Computed values

crystal; space group; case; theory; remark; static dielectric constant
Ca2VAsO7; Cm; under uniaxial strain of +1% in the [100] direction, other dimensions fixed; DFT (PBEsol); -; 9.0
LaSeF; P-6m2; -; r2SCAN meta-GGA; -; 17.2
Zn3WN4; I-42m; -; DFT (PBEsol); -; 13.2
LiAlSe2O8; C2/m; -; DFT (PBEsol); -; 11.3
RbLi2BiBr3Cl3; P1; +0.5% biaxial strain in the (100) plane; r2SCAN meta-GGA; -; 9.7
Ba2Mg2O2SeTe; P3m1; -; DFT (PBEsol); -; 10.3
irarsite (IrAsS); P213; -; DFT (PBEsol); -; 19.4
InAlO3; R3c; -; DFT (PBEsol); -; 13.7
ordered Cd2Sn0.5Ge0.5O4; C2/m; -; r2SCAN+D3(BJ); doubtful; 12.2
ScAl3GeO8; Cm; -; r2SCAN meta-GGA; -; 9.6
ordered CdS0.2Se0.8; I-4m2; -; DFT (PBEsol); doubtful; 11.3
ordered Ca2PCl0.5Br0.5; P2/m; -; GAM; -; 16.9